First-principles data

Crystal; System; Method; Remark; Parent bulk phase energy with the monoclinic (P21/c) bulk set to zero [meV per cation]
vacuum-separated HfO2 (100) slab containing 2 cation planes and constructed from the cubic structure (space group Fm-3m); pristine surface, fixed symmetry; r²SCAN on r²SCAN+rVV10 geometries; not checked against measurements; 233.2
free-standing (111) slab of polar orthorhombic (Pca21) Hf0.5Zr0.5O2 with 2 cation layers; 4 H2O adsorbed for every 45 Å² of each face, alternately stacked Hf and Zr planes, polar direction parallel to c; one-shot HSE06 on r²SCAN+rVV10 orbitals and geometries; not checked against measurements; 66.1
substrate-free ZrO2 film 5 cation layers thick, cut parallel to the (101) plane of the tetragonal P42/nmc crystal; planes indexed using lattice constants 3.6, 3.6, 5.2 Å, after adsorption of 3 NH3 on each face of the 45 Å² cell; PBEsol on r²SCAN+rVV10 geometries; not checked against measurements; 78.7